Crystal	Space group	Case	Functional	Remark	Bulk modulus [GPa]	experiment
FePt5	P4/mmm	-	PBEsol	-	266	-
ScNbN2	P3m1	-	PET-OMAD-S (machine-learned potential)	-	243	-
MgAu5Sn	P4/mmm	-	HSEsol	-	111	-
ReMoP2	P63/mmc	-	PBEsol	-	254	-
Lu5TiZn6	Immm	on the lattice of Y5TiZn6	MACE-MPA-0 (machine-learned potential)	-	49	-
PdCu2Li2	R-3m	on the lattice of PdCu2Zn2	PET-OMat-S (machine-learned potential)	-	52	-
CuAgSbO3	Pc	in the CuAgBiO3 lattice	r2SCAN	-	42	-
Co2AlSi2	P-3m1	-	r2SCAN	-	197	-
NbRh2Al5	Cm	-	PET-OMAD-S (machine-learned potential)	-	141	-
RuCu2Al4	Cmmm	-	BEEF-vdW	-	126	-
CrVTiN3	P3m1	-	PBEsol	not the ground state	297	-
In2PdHg2Cl8	C2/m	-	rVV10	-	21	-
Mn2Fe5Pd	Imm2	-	MACE-MPA-0 (machine-learned potential)	not the ground state	127	-
KTaO3	Pm-3m	started as Pm-3m	optB88-vdW	-	193	bulk modulus 230 GPa
GeSb4S7	P-3m1	-	rev-vdW-DF2	-	39	-
BaTiP2	R-3m	in the BaHfP2 lattice	HSE06	-	54	-